compound; case; functional; transition level above valence band (+1/0) [eV]; transition level above valence band (0/-1) [eV]
w-aluminum nitride; (Mg(Al) + Zr(Al)) complex; r²SCAN; -0.14; 4.53